1. Zn migration along the Σ5 (210)[001] symmetric tilt grain boundary in fcc Ir: GGA-PBEsol (remark: the same calculation in r2SCAN missed its lab check) energy of the segregated solute minus that at its most stable site in bulk Ir -0.24 eV